formula; case; method; remark; result
substitutional N at the O site in a-InGaZnO with In:Ga:Zn = 3:1:1; original local environment of the O site: 1 Ga at 1.86 Å, 1 Zn at 2.06 Å, 2 In at 2.34 and 2.48 Å; HSE06; "a learned potential made the glass; not checked against measurements, and a related check on crystals missed; a single hole may be bound too weakly; one site in one model"; "donor ionization energy (+/0) 0.04 eV; Ec − ε(0/-) 0.56 eV; ε(+/0) − Ev 2.25 eV; acceptor ionization energy (0/-) 1.73 eV"
N_O defect in melt-quenched amorphous InGaZnO4 (quench rate: 270 K/ps); O site, original bond lengths Ga–O 1.90 Å, Zn–O 1.98 and 2.05 Å, In–O 2.19 Å; r2SCAN; "a learned potential made the glass; not checked against measurements, and a related check on crystals missed; a single hole may be bound too weakly; one site in one model"; "donor ionization energy (+/0) 0.77 eV; Ec − ε(0/-) 0.48 eV; ε(+/0) − Ev 0.75 eV; acceptor ionization energy (0/-) 1.04 eV"
substitutional N at the O site in a-InGaZnO with In:Ga:Zn = 2:1:2; O site, original bond lengths Ga–O 1.94 Å, Zn–O 1.98 and 1.99 Å, In–O 2.22 Å; HSE06 (relaxed in HSE06); "a learned potential made the glass; not checked against measurements, and a related check on crystals missed; the RPA puts such levels lower in energy; one site in one model; includes a lasting rearrangement of the glass"; Ec − ε(+/-) 0.73 eV
interstitial hydrogen in amorphous indium zinc oxide (In:Zn = 1:2); sample average; HISS; "a learned potential made the glass; not checked against measurements"; E_CBM − ε(+1/-1) for the lowest-energy site at each q (hydride only at q = -1) -0.74 eV
O at an interstitial site in amorphous In-Ga-Zn oxide (In:Ga:Zn = 1:4:1 at. ratio); at a site where it rests at charge 0 as a peroxide ion, with O bonded to In at 2.17 Å, In at 2.23 Å, and O bonded to Ga at 1.93 Å, Ga at 2.02 Å; HSE06; "a learned potential made the glass; not checked against measurements, and a related check on crystals missed; a single hole may be bound too weakly; one site in one model"; "Ec − ε(0/-) 0.79 eV; Ec − ε(-/2-) 1.44 eV; acceptor ionization energy (0/-) 2.08 eV; ε(-/2-) − Ev 1.43 eV"
interstitial hydrogen in amorphous indium gallium oxide (In:Ga = 1:5); sample #1, 180 atoms; r2SCAN; "a learned potential made the glass; not checked against measurements; the RPA puts such levels lower in energy"; "E_CBM − ε(+1/-1) for the lowest-energy site at each q (hydride only at q = -1) -0.68 eV; thermodynamic (+1/-1) level measured downwards from the conduction band minimum, with the site optimized separately for each charge state -0.68 eV"
vacancy of N beside a vacancy of N in free-standing monolayer h-BN; -; rev-vdW-DF2; "the conduction band edge is a weakly bound state; such values missed their lab check"; "Ec − ε(2+/+) 6.11 eV; donor ionization energy (+/0) 4.31 eV; Ec − ε(0/-) 0.75 eV"
N-doped amorphous Ga-Zn-O (one N_O, Ga:Zn = 1:5); at an O site with original Zn–O bond lengths of 1.93, 1.95, 1.95 and 2.02 Å; DD-PBE0; "a learned potential made the glass; not checked against measurements, and a related check on crystals missed; a single hole may be bound too weakly; one site in one model"; "donor ionization energy (+/0) 1.97 eV; Ec − ε(0/-) 1.62 eV; ε(+/0) − Ev 1.59 eV; acceptor ionization energy (0/-) 1.94 eV"
N-doped amorphous Ga-Zn-O (one N_O, Ga:Zn = 1:1); at an O site with original bond lengths of 1.84 and 1.86 Å (Ga–O) and 1.94 Å (Zn–O); HSE06 (relaxed in HSE06); "a learned potential made the glass; not checked against measurements, and a related check on crystals missed; one site in one model"; "donor ionization energy (+/0) 1.43 eV; Ec − ε(0/-) 0.81 eV; ε(+/-) − Ev 1.47 eV; ε(+/0) − Ev 1.16 eV; acceptor ionization energy (0/-) 1.78 eV"
an O vacancy holding two H in amorphous In-Zn oxide (In:Zn = 5:1); mean over sites; r2SCAN; "a learned potential made the glass; not checked against measurements; the RPA puts such levels lower in energy"; "Ec − ε(2+/0) -1.31 eV; Ec − E(+2/0), both charge states taken after any downhill hop -1.22 eV"
interstitial O in amorphous In-Ga oxide (In:Ga = 1:1); at a site where it rests at charge 0 as a peroxide ion, with O bonded to Ga at 1.89 Å, In at 2.21 Å, and O bonded to In at 2.15 Å, Ga at 2.27 Å, In at 2.37 Å; HSE06 (relaxed in HSE06); "a learned potential made the glass; not checked against measurements, and a related check on crystals missed; the RPA puts such levels lower in energy; one site in one model"; Ec − ε(0/2-) 0.98 eV
substitutional F at the O site in a-InGaZnO with In:Ga:Zn = 1:2:1; at an O site originally bonded to Ga at 1.83 Å, Zn at 1.91 Å, Ga at 1.97 Å; HSE06; "a learned potential made the glass; not checked against measurements; one site in one model; may include the glass's own relaxation; the ion has left its site, so it's more like an interstitial near a neutral vacancy"; Ec − ε(+/-) -0.42 eV